Simulation summary

When SiF(CH<sub>3</sub>)<sub>3</sub>_ads on iridium (111) is calculated with detailed balance with unit sticking on r²SCAN+rVV10//rev-vdW-DF2 (remark: the same calculation in rev-vdW-DF2 missed its lab check on binding energies), the log10 of the desorption rate constant in s⁻¹ (200 °C) is 9.8, the log10 of the desorption rate constant in s⁻¹ (300 °C) is 10.6 and the log10 of the desorption rate constant in s⁻¹ (400 °C) is 11.2.
We ran detailed balance with unit sticking on rev-vdW-DF2 on CH<sub>3</sub> on MnP-type RhSi(011), Si-terminated, in the b < a < c axis setting (remark: this method missed its lab check on binding energies) and found that its log10 of the desorption rate constant in s⁻¹ (200 °C) is -10.8, its log10 of the desorption rate constant in s⁻¹ (300 °C) is -6.2 and its log10 of the desorption rate constant in s⁻¹ (400 °C) is -3.0.
We ran detailed balance with unit sticking on optB88-vdW//rev-vdW-DF2 on SiI<sub>3</sub>CH<sub>3</sub> adspecies on the Si termination of tetragonal MoSi<sub>2</sub>(112) (remark: the same calculation in rev-vdW-DF2 missed its lab check on binding energies) and found that its log10 of the desorption rate constant in s⁻¹ (200 °C) is 8.5, its log10 of the desorption rate constant in s⁻¹ (300 °C) is 10.0 and its log10 of the desorption rate constant in s⁻¹ (400 °C) is 10.9.
We ran detailed balance with unit sticking on rev-vdW-DF2 on TiCl4 adsorbed on Si-terminated C49-TiSi2(021) (axes a < c < b) (remark: this method missed its lab check on binding energies) and found that its log10 of the desorption rate constant in s⁻¹ (200 °C) is 11.6, its log10 of the desorption rate constant in s⁻¹ (300 °C) is 12.2 and its log10 of the desorption rate constant in s⁻¹ (400 °C) is 12.6.
When AlH2(dmap) adsorbed on Al-terminated θ-CuAl2(001) (dmap: 1-dimethylamino-2-propoxide) is calculated with detailed balance with unit sticking on RPBE//rev-vdW-DF2 (remark: the same calculation in rev-vdW-DF2 missed its lab check on binding energies), the log10 of the desorption rate constant in s⁻¹ (200 °C) is 7.3, the log10 of the desorption rate constant in s⁻¹ (300 °C) is 9.3 and the log10 of the desorption rate constant in s⁻¹ (400 °C) is 10.7.
When atomic F adsorbed on Al/Co-terminated CoAl(110) is calculated with detailed balance with unit sticking on RPBE//rev-vdW-DF2 (remark: the same calculation in rev-vdW-DF2 missed its lab check on binding energies), the log10 of the desorption rate constant in s⁻¹ (200 °C) is -29.8, the log10 of the desorption rate constant in s⁻¹ (300 °C) is -22.1 and the log10 of the desorption rate constant in s⁻¹ (400 °C) is -16.7.
We ran detailed balance with unit sticking on RPBE//rev-vdW-DF2 on NHNH_ads on rhodium (211) (remark: the same calculation in rev-vdW-DF2 missed its lab check on binding energies) and found that its log10 of the desorption rate constant in s⁻¹ (200 °C) is 2.5, its log10 of the desorption rate constant in s⁻¹ (300 °C) is 5.2 and its log10 of the desorption rate constant in s⁻¹ (400 °C) is 7.0.
When the c-C5H6 adsorbate on the (10-11) facet of Ru is calculated with detailed balance with unit sticking on r²SCAN+rVV10//rev-vdW-DF2 (remark: the same calculation in rev-vdW-DF2 missed its lab check on binding energies; some starts fell apart, so it may be short-lived), the log10 of the desorption rate constant in s⁻¹ (200 °C) is -15.6, the log10 of the desorption rate constant in s⁻¹ (300 °C) is -9.7 and the log10 of the desorption rate constant in s⁻¹ (400 °C) is -5.6.
When MoHCp(CO)3 adsorbed on Mo(110) is calculated with detailed balance with unit sticking on rev-vdW-DF2 (remark: this method missed its lab check on binding energies; some starts fell apart, so it may be short-lived), the log10 of the desorption rate constant in s⁻¹ (200 °C) is -38.0, the log10 of the desorption rate constant in s⁻¹ (300 °C) is -27.7 and the log10 of the desorption rate constant in s⁻¹ (400 °C) is -20.6.
When atomic Cl adsorbed on Mo/N-terminated β-Mo2N(001) is calculated with detailed balance with unit sticking on RPBE//rev-vdW-DF2 (remark: the same calculation in rev-vdW-DF2 missed its lab check on binding energies), the log10 of the desorption rate constant in s⁻¹ (200 °C) is -24.4, the log10 of the desorption rate constant in s⁻¹ (300 °C) is -17.7 and the log10 of the desorption rate constant in s⁻¹ (400 °C) is -12.9.
We ran detailed balance with unit sticking on rev-vdW-DF2 on NH<sub>3</sub> adsorbed on the (111) facet of CoSi<sub>2</sub> with Si as the terminating layer (remark: this method missed its lab check on binding energies) and found that its log10 of the desorption rate constant in s⁻¹ (200 °C) is 7.2, its log10 of the desorption rate constant in s⁻¹ (300 °C) is 8.6 and its log10 of the desorption rate constant in s⁻¹ (400 °C) is 9.6.
We ran detailed balance with unit sticking on optB88-vdW//rev-vdW-DF2 on CH<sub>3</sub>NH<sub>2</sub> adsorbed on the (110) facet of Mo<sub>3</sub>Si with Si as the terminating layer (remark: the same calculation in rev-vdW-DF2 missed its lab check on binding energies) and found that its log10 of the desorption rate constant in s⁻¹ (200 °C) is 4.2, its log10 of the desorption rate constant in s⁻¹ (300 °C) is 6.4 and its log10 of the desorption rate constant in s⁻¹ (400 °C) is 7.9.
When MoI4 adsorbed on Si-terminated Mo5Si3(110) is calculated with detailed balance with unit sticking on rev-vdW-DF2 (remark: this method missed its lab check on binding energies; some starts fell apart, so it may be short-lived), the log10 of the desorption rate constant in s⁻¹ (200 °C) is -19.8, the log10 of the desorption rate constant in s⁻¹ (300 °C) is -13.1 and the log10 of the desorption rate constant in s⁻¹ (400 °C) is -8.5.
We ran detailed balance with unit sticking on RPBE//rev-vdW-DF2 on SiF2 adsorbed on Si-terminated NbSi2(10-12) (remark: the same calculation in rev-vdW-DF2 missed its lab check on binding energies) and found that its log10 of the desorption rate constant in s⁻¹ (200 °C) is 2.6, its log10 of the desorption rate constant in s⁻¹ (300 °C) is 5.0 and its log10 of the desorption rate constant in s⁻¹ (400 °C) is 6.6.
We ran detailed balance with unit sticking on rev-vdW-DF2 on ScI3 adsorbed on Al/Sc-terminated Al3Sc(111) (remark: this method missed its lab check on binding energies) and found that its log10 of the desorption rate constant in s⁻¹ (200 °C) is -19.7, its log10 of the desorption rate constant in s⁻¹ (300 °C) is -13.2 and its log10 of the desorption rate constant in s⁻¹ (400 °C) is -8.7.
When SiCl<sub>2</sub> adsorbed on the (10-12) facet of TaSi<sub>2</sub> with Si as the terminating layer is calculated with detailed balance with unit sticking on RPBE//rev-vdW-DF2 (remark: the same calculation in rev-vdW-DF2 missed its lab check on binding energies), the log10 of the desorption rate constant in s⁻¹ (200 °C) is 3.2, the log10 of the desorption rate constant in s⁻¹ (300 °C) is 5.5 and the log10 of the desorption rate constant in s⁻¹ (400 °C) is 7.1.